Calculated properties

crystal	symmetry	case	method	maximum PF/τ at 300 K [×10¹⁰ W/(m K² s)]	maximum PF/τ at 600 K [×10¹⁰ W/(m K² s)]	maximum PF/τ at 900 K [×10¹⁰ W/(m K² s)]
MgHfPt₂Sb₂	I-42d, no. 122	holes	HSE06 + spin-orbit coupling	3.9	13	27